rev-vdW-DF2 predicts that MoO$_2$I$_2$* → MoO$_2$I* + I* on Mo(321) already carrying 5.4 × 10¹⁴ Si adatoms/cm² (in-plane cell area 1.11 nm²) (remark: this method missed its lab check on clean surfaces' barriers) has a transition-state energy relative to the gas-phase reactant of -4.22 eV and a ΔE$_{TS}$ relative to the clean surface (gas-phase reference for both) of 2.66 eV.